Relaxed structures from a DFT study of these cases:
- an O vacancy with added F near the interface of amorphous Al2O3 on SnO(001)
- an O vacancy near the interface of amorphous Al2O3 on SnO(001)

They can include metastable forms and reference structures, such as a clean host or a free molecule. Learned potentials proposed many of the starting structures, and made any amorphous part.

A periodic cell (Al50FO122Sn48, net moment 1 μB), relaxed in HSE06+D3(BJ):
221
Lattice="10.7281 0 0 0 10.7281 0 0 0 28.4067" pbc="T T T"
Sn 7.099 1.932 1.748
Sn 4.544 4.607 1.738
Sn 9.945 4.69 1.721
Sn 7.154 7.335 1.723
Sn 9.698 10.078 1.742
Sn 1.751 2.008 1.782
Sn 1.817 7.431 1.879
Sn 4.294 9.982 1.904
O 8.556 3.322 2.785
O 3.234 6.022 2.844
O 5.653 0.562 2.903
O 0.303 0.714 2.887
O 3.194 3.328 2.948
O 5.921 5.928 2.896
O 8.606 6.007 2.86
O 0.572 6.092 2.943
O 5.702 8.609 2.873
O 8.395 8.691 2.947
O 0.343 8.77 2.88
O 2.968 0.65 3.023
O 8.33 0.658 3.014
O 5.873 3.243 2.984
O 0.5 3.397 3.002
O 3.022 8.676 3.175
Sn 7.252 4.626 4.013
Sn 9.816 7.371 4.041
Sn 4.443 1.968 4.101
Sn 9.777 2.027 4.053
Sn 1.871 4.688 4.072
Sn 4.51 7.265 4.087
Sn 7.045 9.994 4.074
Sn 1.615 10.083 4.13
Sn 1.777 1.918 6.57
Sn 7.138 1.899 6.564
Sn 4.561 4.58 6.565
Sn 9.924 4.596 6.554
Sn 1.813 7.285 6.563
Sn 7.178 7.268 6.56
Sn 4.388 9.946 6.57
Sn 9.747 9.957 6.566
O 5.721 0.548 7.681
O 0.361 0.574 7.671
O 3.037 0.566 7.743
O 3.198 3.247 7.676
O 8.564 3.242 7.652
O 0.553 5.94 7.732
O 3.229 5.929 7.672
O 5.914 5.916 7.734
O 8.592 5.928 7.676
O 0.385 8.62 7.663
O 5.756 8.598 7.664
O 8.401 0.564 7.755
O 5.881 3.233 7.763
O 0.51 3.257 7.759
O 3.079 8.608 7.777
O 8.44 8.604 7.764
Sn 9.823 1.902 8.834
Sn 1.881 4.591 8.838
Sn 7.248 4.577 8.837
Sn 4.499 7.258 8.842
Sn 9.861 7.266 8.84
Sn 1.708 9.949 8.846
Sn 4.462 1.895 8.851
Sn 7.071 9.94 8.851
Sn 1.818 1.775 11.321
Sn 9.951 4.43 11.266
Sn 4.633 4.523 11.318
Sn 1.91 7.201 11.306
Sn 7.132 7.238 11.337
Sn 9.759 9.913 11.324
Sn 7.141 1.83 11.369
Sn 4.409 9.91 11.427
O 3.257 3.151 12.343
O 0.365 0.462 12.433
O 8.605 3.152 12.423
O 0.598 5.826 12.43
O 3.277 5.849 12.425
O 8.638 5.836 12.352
O 0.396 8.497 12.392
O 5.73 0.528 12.546
O 8.4 0.459 12.519
O 0.559 3.132 12.483
O 5.961 5.891 12.536
O 5.781 8.581 12.513
O 3.035 0.492 12.614
O 5.926 3.217 12.563
O 3.086 8.529 12.596
O 8.472 8.488 12.585
Sn 9.894 7.139 13.356
Sn 1.959 4.449 13.53
Sn 9.864 1.833 13.647
Sn 7.291 4.519 13.641
Sn 4.464 1.881 13.715
Sn 4.507 7.186 13.707
Sn 1.715 9.866 13.689
Sn 7.088 9.902 13.704
O 10.466 4.564 15.637
F 4.171 9.892 15.78
Al 10.372 6.519 15.88
O 1.479 6.274 16.06
Al 1.348 4.552 16.54
O 0.061 8.191 16.667
O 8.918 6.055 16.92
Al 1.838 7.729 16.977
O 2.587 3.543 17.063
Al 9.518 4.388 17.115
O 8.898 0.052 17.315
O 0.567 1.653 17.306
Al 3.997 9.962 17.46
O 8.636 2.968 17.59
Al 9.855 9.292 17.647
O 5.822 4.033 17.656
Al 2.176 2.066 17.832
O 3.416 0.806 17.926
Al 9.709 1.528 17.888
O 8.299 8.546 17.977
O 5.68 9.435 18.02
O 0.263 4.712 18.067
Al 7.351 10.224 18.194
Al 6.965 2.974 18.374
O 4.341 6.724 18.446
Al 8.342 6.853 18.38
O 1.702 7.075 18.648
O 6.712 1.235 18.696
O 6.735 6.636 18.892
O 2.986 9.344 18.861
Al 5.738 5.136 18.999
Al 5.52 7.914 18.956
O 10.701 9.43 19.204
Al 0.471 5.913 19.379
O 9.604 1.237 19.604
O 9.437 6.202 19.587
Al 3.009 0.291 19.742
O 2.167 1.961 19.684
Al 3.218 6.17 19.651
O 7.067 4.081 19.798
Al 1.587 8.574 19.867
O 7.691 10.134 19.976
O 1.877 5.032 20.202
O 4.546 5.153 20.382
Al 9.54 10.082 20.449
Al 6.411 0.776 20.454
O 4.546 0.584 20.611
O 5.678 8.405 20.679
Al 2.081 3.323 20.806
O 0.537 7.296 20.757
O 2.999 7.393 20.968
O 1.958 9.978 20.998
Al 9.99 2.017 21.08
O 8.927 8.477 21.305
O 6.229 2.29 21.405
Al 9.397 6.696 21.355
Al 7.216 9.013 21.515
O 0.559 3.078 21.588
Al 7.235 3.878 21.56
O 10.085 0.392 21.824
O 8.837 3.145 21.798
O 3.557 3.175 21.774
Al 4.603 1.788 21.93
O 7.858 5.806 21.883
Al 4.454 7.926 21.876
Al 1.473 6.429 22.035
O 6.812 10.676 22.088
Al 4.332 4.846 22.178
O 10.567 5.598 22.317
O 4.975 6.489 22.68
Al 2.1 9.48 22.677
Al 10.093 3.915 22.886
O 2.625 5.298 22.859
O 3.852 9.212 22.929
O 5.997 4.324 22.975
Al 6.71 6.345 23.108
O 6.881 8.235 23.067
O 1.497 7.849 23.182
O 4.371 1.075 23.519
Al 7.349 0.611 23.588
Al 10.489 0.561 23.554
O 1.367 10.607 23.777
O 10.464 2.294 23.883
O 7.273 2.269 24.091
O 8.907 10.67 24.071
O 9.103 4.402 24.301
Al 4.651 9.974 24.321
Al 5.846 3.348 24.641
O 3.98 3.667 24.612
Al 2.65 4.828 24.586
O 7.12 6.622 24.811
O 6.391 10.393 24.798
Al 1.445 7.443 24.888
Al 6.91 8.43 24.867
Al 3.718 1.825 25.052
O 1.062 4.299 25.139
O 5.117 8.405 25.228
Al 8.378 2.989 25.374
O 2.882 6.433 25.373
O 10.667 6.717 25.41
Al 0.479 2.555 25.504
O 2.071 1.825 25.643
O 3.587 10.614 25.593
Al 10.075 5.027 25.652
O 5.276 2.034 25.847
O 1.43 8.904 25.764
Al 1.674 10.717 25.75
O 10.666 0.551 25.855
O 6.97 4.021 25.858
Al 9.056 10.581 25.852
O 8.456 8.845 25.98
Al 7.051 5.704 26.31
Al 4.306 7.205 26.271
Al 6.293 0.737 26.395
O 8.001 1.164 26.389
O 9.848 3.314 26.395
Al 9.591 7.543 26.621
O 8.765 5.968 26.805
O 5.536 6.221 26.956
O 3.405 8.237 27.407
Al 3.858 9.994 27.353
Al 1.585 8.687 27.555
O 2.109 10.405 27.639
O 5.488 10.52 27.563
O 10.677 8.135 27.833

A periodic cell (Al50FO122Sn48, charge -1), relaxed in HSE06+D3(BJ):
221
Lattice="10.7281 0 0 0 10.7281 0 0 0 28.4067" pbc="T T T"
Sn 7.205 2.064 1.744
Sn 4.655 4.788 1.741
Sn 10.065 4.806 1.728
Sn 7.241 7.462 1.726
Sn 1.854 2.159 1.801
Sn 9.785 10.185 1.766
Sn 1.874 7.598 1.921
Sn 4.35 10.158 1.894
O 8.684 3.421 2.77
O 8.708 6.11 2.83
O 3.332 6.228 2.821
O 5.766 8.774 2.829
O 5.731 0.724 2.891
O 0.396 0.841 2.868
O 3.317 3.518 2.932
O 6.023 6.089 2.935
O 0.404 8.896 2.945
O 8.419 0.756 2.998
O 6.003 3.401 2.961
O 0.625 3.521 3.03
O 0.669 6.213 2.956
O 8.46 8.784 2.96
O 3.058 0.841 3.053
O 3.079 8.863 3.169
Sn 7.369 4.756 4.02
Sn 4.555 2.146 4.107
Sn 9.88 2.144 4.063
Sn 1.986 4.842 4.09
Sn 4.603 7.447 4.09
Sn 9.886 7.477 4.072
Sn 7.114 10.124 4.071
Sn 1.703 10.25 4.166
Sn 7.267 2.042 6.601
Sn 1.895 2.11 6.594
Sn 10.085 4.703 6.58
Sn 4.729 4.82 6.594
Sn 7.335 7.411 6.596
Sn 1.976 7.476 6.598
Sn 9.867 10.068 6.608
Sn 4.513 10.178 6.6
O 3.336 3.496 7.621
O 5.908 8.805 7.611
O 0.47 0.711 7.664
O 8.714 3.327 7.652
O 8.77 6.021 7.673
O 0.734 6.072 7.708
O 3.425 6.195 7.694
O 0.532 8.76 7.71
O 8.503 0.646 7.752
O 3.148 0.816 7.774
O 5.823 0.755 7.757
O 0.648 3.392 7.823
O 6.027 3.44 7.756
O 6.097 6.122 7.815
O 8.588 8.689 7.813
O 3.224 8.86 7.78
Sn 9.969 2.023 8.891
Sn 4.574 2.149 8.872
Sn 7.424 4.718 8.879
Sn 2.039 4.767 8.881
Sn 10.031 7.369 8.876
Sn 4.669 7.5 8.875
Sn 7.197 10.081 8.886
Sn 1.833 10.151 8.886
Sn 10.228 4.461 11.369
Sn 4.861 4.794 11.36
Sn 2.177 7.423 11.376
Sn 7.424 7.367 11.426
Sn 9.857 9.987 11.406
Sn 2.131 1.962 11.461
Sn 7.221 1.997 11.46
Sn 4.664 10.185 11.453
O 3.288 3.645 12.095
O 8.809 3.157 12.418
O 0.903 5.927 12.443
O 6.059 8.822 12.435
O 0.383 0.527 12.513
O 8.429 0.5 12.522
O 6.179 3.549 12.483
O 8.95 5.843 12.452
O 3.609 6.246 12.523
O 0.701 8.594 12.494
O 3.358 8.93 12.574
O 0.739 3.209 12.7
O 8.779 8.502 12.652
O 5.792 0.733 12.81
O 6.292 6.184 12.752
Sn 10.208 7.196 13.443
Sn 2.237 4.628 13.581
Sn 9.996 1.922 13.712
Sn 7.512 4.633 13.685
Sn 4.828 7.484 13.748
Sn 1.891 10.154 13.66
Sn 7.211 10.056 13.83
Sn 4.434 1.69 14.184
O 4.938 0.121 15.412
O 0.003 4.702 15.646
Al 10.682 6.669 16.018
O 1.756 6.382 16.39
F 3.276 8.848 16.391
Al 1.507 4.633 16.667
O 0.25 8.293 16.778
O 9.058 6.079 16.899
Al 4.316 10.251 16.871
Al 9.602 4.381 16.968
O 0.537 1.53 17.241
O 2.61 3.461 17.173
O 8.857 10.718 17.265
O 8.643 2.964 17.435
Al 2.243 7.818 17.465
O 5.811 3.92 17.612
Al 9.82 9.239 17.633
O 3.347 0.614 17.829
Al 9.667 1.486 17.798
Al 2.129 1.932 17.787
O 8.227 8.473 17.895
O 5.617 9.401 17.863
O 0.232 4.563 18.11
Al 7.308 10.148 18.082
Al 7.004 2.872 18.266
Al 8.223 6.774 18.288
O 3.871 7.038 18.336
O 6.647 1.155 18.586
O 6.51 6.547 18.653
O 2.373 9.206 18.744
O 1.459 6.931 18.841
Al 5.338 7.888 18.797
Al 5.761 4.936 19.001
O 10.426 9.336 19.297
Al 0.285 5.737 19.434
O 9.419 1.262 19.507
Al 2.846 0.039 19.59
O 2.069 1.766 19.62
Al 3.018 6.133 19.639
O 9.252 6.11 19.58
O 7.05 3.948 19.767
Al 1.219 8.494 19.935
O 7.513 10.02 19.896
O 4.442 5.143 20.21
Al 6.268 0.664 20.331
O 1.744 4.906 20.259
O 4.409 0.406 20.49
Al 9.279 9.933 20.481
O 5.494 8.274 20.568
Al 1.947 3.154 20.722
O 0.297 7.205 20.891
Al 9.845 1.918 21.005
O 2.833 7.225 21.048
O 1.818 9.833 21.032
O 6.076 2.161 21.299
O 8.694 8.358 21.315
Al 9.253 6.583 21.363
O 0.447 2.907 21.55
Al 7.118 3.72 21.546
Al 6.991 8.888 21.461
O 3.465 3.065 21.638
O 9.893 0.295 21.759
Al 4.451 1.623 21.822
O 8.713 3.011 21.802
Al 4.318 7.791 21.838
O 7.716 5.679 21.86
O 6.678 10.568 22.018
Al 4.185 4.723 22.085
Al 1.349 6.283 22.052
O 10.434 5.423 22.308
O 4.848 6.336 22.603
Al 1.975 9.313 22.688
Al 9.981 3.759 22.88
O 5.851 4.174 22.905
O 2.514 5.142 22.859
O 3.736 9.071 22.905
O 6.647 8.115 23.014
Al 6.562 6.215 23.067
O 1.386 7.691 23.228
O 4.223 0.949 23.436
Al 10.363 0.438 23.473
Al 7.237 0.477 23.524
O 1.208 10.447 23.765
O 10.354 2.154 23.864
O 7.149 2.136 24.028
O 8.798 10.54 24.03
O 8.983 4.259 24.287
Al 4.532 9.833 24.283
Al 5.71 3.202 24.577
O 3.853 3.516 24.58
Al 2.533 4.684 24.58
O 6.274 10.258 24.731
O 7.006 6.499 24.756
Al 6.776 8.302 24.828
Al 1.333 7.302 24.927
Al 3.587 1.68 24.99
O 0.941 4.155 25.136
O 4.994 8.275 25.208
Al 8.245 2.85 25.341
O 2.77 6.284 25.39
O 10.55 6.574 25.422
Al 0.348 2.402 25.5
O 3.466 10.483 25.542
O 1.949 1.683 25.604
Al 9.955 4.883 25.642
Al 1.544 10.582 25.742
O 5.155 1.881 25.776
O 6.828 3.889 25.795
O 1.317 8.771 25.79
Al 8.946 10.451 25.814
O 10.545 0.431 25.88
O 8.337 8.715 25.939
Al 6.181 0.6 26.327
O 7.88 1.042 26.322
Al 6.932 5.571 26.258
Al 4.191 7.084 26.268
O 9.712 3.173 26.377
Al 9.468 7.411 26.621
O 8.63 5.835 26.778
O 5.433 6.1 26.919
Al 3.753 9.882 27.316
O 3.312 8.129 27.404
O 5.398 10.371 27.49
Al 1.472 8.581 27.6
O 2.015 10.302 27.619
O 10.554 8.01 27.829

A periodic cell (Al50O123Sn48), relaxed in r2SCAN+rVV10:
221
Lattice="10.7281 0 0 0 10.7281 0 0 0 28.4067" pbc="T T T"
Sn 7.236 7.531 1.645
Sn 7.19 2.129 1.66
Sn 1.856 2.187 1.744
Sn 4.607 4.815 1.68
Sn 10.048 4.889 1.656
Sn 9.814 10.253 1.682
Sn 4.359 10.175 1.846
Sn 1.883 7.61 1.896
O 8.648 3.515 2.707
O 5.75 0.768 2.829
O 0.41 0.89 2.848
O 5.995 6.135 2.836
O 3.305 6.217 2.843
O 8.68 6.201 2.786
O 5.795 8.816 2.813
O 8.434 0.85 2.924
O 5.966 3.446 2.901
O 3.281 3.523 2.913
O 0.595 3.57 2.947
O 0.633 6.258 2.948
O 8.483 8.876 2.878
O 0.427 8.955 2.889
O 3.07 0.855 3.019
O 3.102 8.863 3.165
Sn 7.338 4.822 3.941
Sn 9.863 2.218 3.991
Sn 9.875 7.556 4.014
Sn 7.139 10.194 4.002
Sn 4.555 2.173 4.054
Sn 1.951 4.861 4.058
Sn 4.62 7.47 4.059
Sn 1.71 10.284 4.123
Sn 7.251 2.12 6.547
Sn 1.891 2.163 6.535
Sn 10.027 4.82 6.538
Sn 4.557 10.196 6.547
Sn 9.908 10.171 6.549
Sn 4.673 4.848 6.565
Sn 1.998 7.526 6.553
Sn 7.345 7.486 6.565
O 5.954 8.846 7.634
O 0.587 8.853 7.642
O 0.496 0.808 7.665
O 3.184 0.834 7.699
O 5.864 0.784 7.714
O 8.54 0.778 7.742
O 8.656 3.449 7.655
O 0.595 3.487 7.741
O 3.276 3.522 7.655
O 5.972 3.478 7.728
O 8.734 6.132 7.728
O 0.703 6.16 7.676
O 3.376 6.203 7.747
O 6.049 6.165 7.755
O 8.634 8.815 7.778
O 3.282 8.866 7.773
Sn 9.945 2.131 8.819
Sn 4.573 2.16 8.845
Sn 1.986 4.835 8.838
Sn 1.882 10.198 8.84
Sn 7.359 4.795 8.862
Sn 4.686 7.533 8.876
Sn 10.056 7.486 8.854
Sn 7.239 10.162 8.851
Sn 1.807 2.183 11.251
Sn 10.064 4.699 11.32
Sn 9.941 10.286 11.294
Sn 4.734 4.753 11.423
Sn 7.572 7.445 11.388
Sn 7.186 2.101 11.519
Sn 2.271 7.518 11.732
Sn 4.97 10.12 11.699
O 3.223 3.419 12.259
O 0.548 0.773 12.366
O 0.797 6.028 12.428
O 8.557 0.629 12.505
O 8.701 3.315 12.476
O 0.593 3.399 12.512
O 6.076 3.594 12.544
O 8.833 6.005 12.514
O 6.207 6.234 12.545
O 9.207 8.653 12.498
O 6.465 8.92 12.537
O 3.545 6.145 12.797
O 5.933 0.822 13.048
O 3.83 8.931 13.038
O 1.266 8.458 13.342
Sn 2.137 4.582 13.643
Sn 10.252 7.285 13.585
Sn 10.053 2.012 13.671
Sn 7.445 4.739 13.689
Sn 7.497 10.138 13.931
Sn 5.005 7.311 13.969
Sn 2.385 9.878 14.355
Sn 4.866 1.866 14.639
O 5.166 0.124 15.591
O 10.664 4.649 15.604
Al 10.631 6.635 16.076
O 3.158 8.891 16.151
O 1.705 6.323 16.345
Al 1.452 4.573 16.641
O 0.206 8.292 16.731
Al 9.544 4.34 16.936
O 9.02 6.045 16.898
Al 4.275 10.123 16.9
O 2.589 3.407 17.104
O 0.536 1.454 17.154
O 8.584 2.909 17.292
O 8.831 10.686 17.262
Al 2.294 7.811 17.361
O 5.791 3.814 17.584
Al 9.798 9.216 17.636
Al 9.659 1.473 17.72
O 3.36 0.594 17.807
Al 2.114 1.879 17.752
O 8.213 8.43 17.916
O 5.604 9.321 17.891
O 0.192 4.516 18.068
Al 7.283 10.105 18.095
Al 7.017 2.793 18.262
Al 8.193 6.727 18.3
O 3.863 6.971 18.273
O 6.619 1.088 18.588
O 6.486 6.469 18.638
O 2.425 9.163 18.726
O 1.444 6.905 18.768
Al 5.319 7.811 18.796
Al 5.738 4.851 18.971
O 10.43 9.308 19.294
O 9.371 1.468 19.411
Al 0.272 5.707 19.397
Al 2.849 0.01 19.571
O 2.035 1.727 19.586
O 9.227 6.042 19.574
Al 2.996 6.077 19.584
O 7.048 3.889 19.744
Al 1.25 8.435 19.902
O 7.546 9.982 19.915
O 1.722 4.852 20.209
O 4.423 5.092 20.183
Al 6.266 0.62 20.342
O 4.399 0.362 20.488
Al 9.278 9.772 20.53
O 5.482 8.213 20.565
Al 1.92 3.105 20.708
O 0.284 7.142 20.851
Al 9.815 1.921 20.959
O 2.809 7.182 20.998
O 1.798 9.791 21.016
O 6.065 2.123 21.306
O 8.671 8.264 21.346
Al 9.231 6.492 21.367
Al 7.106 3.685 21.541
Al 6.961 8.827 21.478
O 0.438 2.855 21.575
O 3.444 3.019 21.624
O 9.856 0.27 21.689
Al 4.433 1.579 21.822
O 8.695 2.975 21.827
Al 4.281 7.744 21.821
O 7.678 5.615 21.853
Al 1.322 6.243 22.043
O 6.645 10.51 22.028
Al 4.16 4.676 22.075
O 10.412 5.379 22.325
O 4.812 6.293 22.596
Al 1.95 9.287 22.68
O 2.482 5.096 22.842
Al 9.965 3.708 22.911
O 5.828 4.136 22.914
O 3.711 9.026 22.896
O 6.628 8.056 23.03
Al 6.527 6.148 23.081
O 1.357 7.658 23.213
Al 10.336 0.415 23.41
O 4.201 0.904 23.438
Al 7.221 0.436 23.527
O 1.17 10.421 23.757
O 10.318 2.106 23.892
O 7.125 2.094 24.041
O 8.797 10.502 24.022
O 8.952 4.221 24.311
Al 4.514 9.787 24.275
Al 5.689 3.164 24.59
O 3.829 3.477 24.581
Al 2.5 4.639 24.572
O 6.259 10.213 24.737
O 6.977 6.44 24.775
Al 6.757 8.25 24.842
Al 1.3 7.266 24.919
Al 3.564 1.642 24.994
O 0.908 4.11 25.136
O 4.968 8.227 25.213
Al 8.222 2.803 25.367
O 2.74 6.245 25.379
O 10.523 6.538 25.443
Al 0.318 2.346 25.534
O 3.439 10.43 25.537
O 1.93 1.645 25.615
Al 9.932 4.843 25.665
Al 1.515 10.549 25.747
O 5.129 1.832 25.789
O 6.801 3.839 25.826
O 1.274 8.737 25.789
Al 8.943 10.414 25.818
O 10.531 0.404 25.945
O 8.318 8.677 25.95
Al 6.166 0.553 26.33
O 7.866 1.003 26.325
Al 6.906 5.522 26.286
Al 4.163 7.03 26.267
O 9.688 3.138 26.411
Al 9.441 7.375 26.645
O 8.602 5.798 26.814
O 5.405 6.057 26.949
Al 3.736 9.831 27.294
O 3.281 8.081 27.401
O 5.387 10.311 27.495
Al 1.446 8.545 27.593
O 2.003 10.262 27.631
O 10.527 7.979 27.864

A periodic cell (Al50FO123Sn48, charge -1), relaxed in r2SCAN+rVV10:
222
Lattice="10.7281 0 0 0 10.7281 0 0 0 28.4067" pbc="T T T"
Sn 1.731 1.758 1.828
Sn 7.076 1.832 1.764
Sn 4.495 4.414 1.816
Sn 9.934 4.567 1.816
Sn 7.159 7.229 1.781
Sn 9.729 9.931 1.787
Sn 1.83 7.084 1.948
Sn 4.333 9.756 1.86
O 5.674 0.428 2.888
O 8.523 3.256 2.871
O 5.9 5.796 2.896
O 8.578 5.942 2.939
O 0.374 8.547 2.886
O 0.306 0.492 3.022
O 8.334 0.588 3.029
O 3.14 3.036 2.988
O 0.466 3.171 3.022
O 5.763 8.458 3.006
O 8.434 8.626 3.009
O 2.973 0.375 3.056
O 5.823 3.115 3.061
O 3.235 5.691 3.074
O 0.528 5.84 3.152
O 3.044 8.369 3.231
Sn 4.426 1.732 4.126
Sn 9.756 1.874 4.109
Sn 7.211 4.519 4.067
Sn 9.822 7.252 4.121
Sn 7.054 9.898 4.109
Sn 1.842 4.403 4.191
Sn 4.524 7.081 4.179
Sn 1.652 9.814 4.168
Sn 1.765 1.746 6.598
Sn 7.118 1.796 6.591
Sn 4.54 4.403 6.603
Sn 9.903 4.498 6.589
Sn 1.811 7.112 6.604
Sn 7.175 7.161 6.591
Sn 4.388 9.771 6.599
Sn 9.752 9.855 6.591
O 5.717 0.408 7.694
O 3.169 3.047 7.737
O 8.538 3.169 7.699
O 3.216 5.731 7.738
O 5.9 5.773 7.743
O 8.576 5.852 7.74
O 0.397 8.489 7.682
O 5.763 8.457 7.744
O 0.355 0.444 7.754
O 3.039 0.367 7.78
O 8.393 0.492 7.794
O 0.486 3.127 7.77
O 5.854 3.091 7.849
O 0.533 5.809 7.81
O 3.081 8.413 7.833
O 8.448 8.532 7.808
Sn 4.448 1.719 8.9
Sn 9.805 1.809 8.876
Sn 1.859 4.425 8.89
Sn 7.229 4.473 8.887
Sn 4.499 7.087 8.892
Sn 9.856 7.172 8.889
Sn 1.705 9.79 8.892
Sn 7.069 9.84 8.892
Sn 1.798 1.705 11.327
Sn 9.94 4.396 11.299
Sn 1.917 7.103 11.332
Sn 9.725 9.885 11.304
Sn 7.115 1.755 11.411
Sn 4.63 4.377 11.377
Sn 7.113 7.126 11.356
Sn 4.377 9.746 11.441
O 0.378 8.475 12.33
O 0.318 0.452 12.416
O 3.247 3.006 12.433
O 3.282 5.715 12.449
O 8.631 5.807 12.409
O 5.697 0.379 12.535
O 0.549 3.102 12.504
O 8.584 3.119 12.452
O 0.598 5.793 12.484
O 3.008 0.354 12.582
O 8.369 0.421 12.578
O 5.964 5.734 12.552
O 5.761 8.431 12.56
O 8.444 8.473 12.57
O 5.903 3.06 12.692
O 3.06 8.388 12.687
Sn 9.89 7.141 13.369
Sn 1.941 4.371 13.591
Sn 4.437 1.716 13.739
Sn 9.851 1.79 13.677
Sn 7.291 4.436 13.714
Sn 1.653 9.798 13.695
Sn 7.071 9.804 13.712
Sn 4.496 7.045 13.77
O 10.502 4.707 15.638
Al 10.434 6.662 15.891
O 1.548 6.389 16.035
O 3.095 8.969 16.333
Al 1.383 4.679 16.564
O 0.144 8.343 16.605
O 8.973 6.228 16.927
Al 1.926 7.86 16.914
O 2.651 3.704 17.098
Al 9.543 4.552 17.117
O 8.943 0.217 17.219
O 0.601 1.841 17.223
O 8.663 3.11 17.511
O 5.822 4.189 17.537
Al 3.877 9.978 17.487
Al 9.906 9.451 17.56
O 3.427 0.892 17.805
Al 9.745 1.685 17.825
Al 2.224 2.18 17.774
O 5.662 9.579 17.832
O 8.34 8.716 17.888
Al 7.349 10.39 18.045
O 0.288 4.87 18.074
Al 6.978 3.135 18.257
O 4.327 6.882 18.321
Al 8.394 7.038 18.396
O 6.707 1.397 18.536
O 1.718 7.265 18.613
O 6.744 6.818 18.763
Al 5.517 8.071 18.813
Al 5.773 5.306 18.877
O 3.069 9.498 19.012
O 0.026 9.61 19.12
Al 0.48 6.095 19.39
O 9.66 1.381 19.549
O 2.195 2.079 19.618
O 7.153 4.298 19.637
Al 3.243 6.324 19.566
O 9.471 6.395 19.613
Al 3.047 0.441 19.78
O 7.663 10.326 19.828
Al 1.599 8.754 19.872
O 1.908 5.185 20.155
Al 6.461 0.947 20.334
O 4.614 5.358 20.287
Al 9.526 10.236 20.332
O 5.67 8.565 20.54
O 4.598 0.792 20.578
Al 2.114 3.458 20.736
O 0.579 7.505 20.782
O 3.029 7.508 20.926
O 1.954 10.148 21.042
Al 10.021 2.118 21.072
O 8.888 8.65 21.056
O 6.367 2.494 21.203
Al 7.334 4.096 21.413
Al 7.204 9.171 21.351
Al 9.455 6.925 21.466
O 0.663 3.097 21.629
O 3.631 3.369 21.613
O 8.932 3.352 21.69
O 9.985 0.477 21.793
Al 4.761 2.071 21.835
O 7.883 5.942 21.816
Al 4.491 8.078 21.771
O 6.834 0.088 21.987
Al 1.567 6.552 21.99
Al 4.385 5.01 22.083
O 10.693 5.677 22.191
O 4.993 6.662 22.629
Al 2.147 9.585 22.694
Al 10.218 4.05 22.807
O 2.699 5.391 22.81
O 6.021 4.445 22.856
O 6.946 8.364 22.92
O 3.948 9.371 22.866
Al 6.703 6.427 23.049
O 1.648 7.917 23.201
F 9.477 7.742 23.358
Al 10.364 0.532 23.533
O 4.747 1.686 23.511
Al 7.227 0.578 23.601
O 1.288 10.665 23.744
O 10.247 2.282 23.857
O 7.37 2.246 24.043
O 8.802 10.463 24.081
O 9.186 4.616 24.155
Al 8.118 8.349 24.298
Al 4.737 9.729 24.407
Al 5.81 3.24 24.529
Al 2.655 4.822 24.512
O 3.999 3.76 24.711
O 7.261 6.79 24.705
O 6.292 10.428 24.81
O 1.017 4.261 24.883
Al 1.53 7.463 24.892
Al 8.45 3.22 25.048
Al 3.778 1.895 25.079
O 3.582 0.02 25.308
Al 0.438 2.535 25.411
O 2.855 6.354 25.408
O 2.065 1.893 25.587
O 6.996 4.135 25.587
Al 10.141 5.063 25.595
O 0.123 6.681 25.578
O 4.593 8.511 25.612
Al 1.707 0.052 25.672
O 1.43 8.941 25.743
O 10.664 0.603 25.8
O 8.839 8.771 25.943
Al 9.093 10.556 25.937
O 5.324 2.07 25.953
Al 7.085 5.789 26.168
O 9.812 3.365 26.26
Al 4.185 7.032 26.445
Al 6.251 0.671 26.456
O 7.957 0.887 26.619
O 8.798 5.974 26.762
Al 9.754 7.475 26.767
O 5.577 6.17 26.919
Al 3.93 9.7 26.986
Al 1.601 8.734 27.531
O 2.273 10.384 27.486
O 3.25 8.026 27.631
O 5.357 10.45 27.579
O 0.052 8.12 28.006
